Calculated properties

GGA-PBEsol run on TaNbO5 (Pmc21, No. 26) finished: E_mix (ref. Ta2O5 and Nb2O5, both Pbam) = 1.169 meV atom⁻¹
HSE06 hybrid DFT run on Ta3NbO10 (Pm, No. 6) (remark: doubtful: it includes the strain energy of another functional's geometry) finished: E_mix (ref. Ta2O5 and Nb2O5, both Pbam) = 0.773 meV atom⁻¹
r2SCAN meta-GGA run on TaNb3O10 (Pm, No. 6) finished: E_mix (ref. Ta2O5 and Nb2O5, both Pbam) = 0.740 meV atom⁻¹